Calculated properties

compound & space group & system & method & result \\
\hline
Rh & Fm-3m & Ti_Rh-O_i pair, pair at 1.87 Å in a cell of 108 lattice sites, no bridging host atoms, 3 Rh in the first shell of O & r2SCAN & change in relaxation volume upon pair formation -1.0 Å3; largest shift in position of any host atom 0.26 angstrom; partial charge on titanium from Bader analysis 1.61 e; shortest Ti-Rh interatomic distance 2.51 angstrom; distance of the titanium atom from its nominal lattice position 0.26 angstrom; partial charge on oxygen from Bader analysis -0.96 e \\
Mo & Im-3m & pair of substitutional Al and S atoms on the Mo sublattice, separated by 4.62 Å, their lattice sites by 4.46 Å, 2 host atoms adjacent to both, 108-site supercell & r2SCAN & change in relaxation volume upon pair formation -0.3 Å3; largest shift in position of any host atom 0.05 angstrom; partial charge on aluminum from Bader analysis 1.05 e; shortest Al-Mo interatomic distance 2.76 angstrom; distance of the aluminum atom from its nominal lattice position 0.01 angstrom; partial charge on sulfur from Bader analysis -1.04 e \\
NiAl & Pm-3m & Si-O pair (Si on Al's site and O off-centre on a vacant Ni site), CsCl type structure, 108-site supercell, 4.56 Å apart, on lattice sites 4.75 Å apart, sharing no host neighbours, O beside 4 Al and 1 Ni & r2SCAN & change in relaxation volume upon pair formation 0.2 Å3; largest shift in position of any host atom 0.30 angstrom; partial charge on silicon from Bader analysis 0.19 e; shortest Si-Ni interatomic distance 2.39 angstrom; distance of the silicon atom from its nominal lattice position 0.02 angstrom; partial charge on oxygen from Bader analysis -1.72 e \\
CuAl2 & I4/mcm & Ru-N pair (Ru on Cu's site and interstitial N), θ phase structure, 96-site supercell, 3.22 Å apart, sharing 2 host neighbours, N beside 4 Al & r2SCAN & change in relaxation volume upon pair formation 0.5 Å3; largest shift in position of any host atom 0.20 angstrom; partial charge on ruthenium from Bader analysis -3.78 e; shortest Ru-Al interatomic distance 2.50 angstrom; distance of the ruthenium atom from its nominal lattice position 0.10 angstrom; partial charge on nitrogen from Bader analysis -2.39 e \\
Ru & P6₃/mmc & Mg_Ru-O_i pair, pair at 1.79 Å in a cell of 96 lattice sites, no bridging host atoms, 3 Ru in the first shell of O & r2SCAN & change in relaxation volume upon pair formation -1.9 Å3; largest shift in position of any host atom 0.20 angstrom; partial charge on magnesium from Bader analysis 1.54 e; shortest Mg-Ru interatomic distance 2.49 angstrom; distance of the magnesium atom from its nominal lattice position 0.35 angstrom; partial charge on oxygen from Bader analysis -1.06 e \\
Nb & Im-3m & Ta_Nb-O_i pair, cell with 108 lattice sites, defect–defect distance 2.04 Å, 4 bridging host atoms, O 5-fold coordinated to Nb & r2SCAN & change in relaxation volume upon pair formation 0.1 Å3; largest shift in position of any host atom 0.40 angstrom; partial charge on tantalum from Bader analysis 0.04 e; shortest Ta-Nb interatomic distance 2.74 angstrom; distance of the tantalum atom from its nominal lattice position 0.39 angstrom; partial charge on oxygen from Bader analysis -1.38 e \\
Cu & Fm-3m & pair of Mo atoms, each substituting for Cu,, separated by 4.41 Å, their lattice sites by 4.37 Å, 2 host atoms adjacent to both, 108-site supercell & r2SCAN & change in relaxation volume upon pair formation -0.2 Å3; largest shift in position of any host atom 0.05 angstrom; partial charge on molybdenum from Bader analysis 0.55 e; shortest Mo-Cu interatomic distance 2.56 angstrom; distance of the molybdenum atom from its nominal lattice position 0.02 angstrom \\
NiSi & Pnma & C-O pair (both atoms off-center substitutionals on Ni sites), MnP-type structure, 96-site supercell, pair separation 2.59 Å (ideal site separation 3.85 Å), 2 shared host neighbours, C coordinated by 4 Si and 1 Ni, O by 3 Si & r2SCAN & change in relaxation volume upon pair formation 1.8 Å3; largest shift in position of any host atom 0.58 angstrom; partial charge on carbon from Bader analysis -2.57 e; shortest C-Si interatomic distance 1.88 angstrom; distance of the carbon atom from its nominal lattice position 0.93 angstrom; partial charge on oxygen from Bader analysis -1.74 e \\